With HSE06 hybrid DFT, we obtain for Cu<sub>2</sub>Au<sub>4</sub>Ag<sub>4</sub>Mn (#8) (remark: doubtful: it includes the strain energy of another functional's geometry) a ΔE<sub>mix</sub> vs. C2/m MnAu<sub>8</sub>Cu<sub>2</sub> and C2/m MnAg<sub>8</sub>Cu<sub>2</sub> of -34.24 meV atom⁻¹.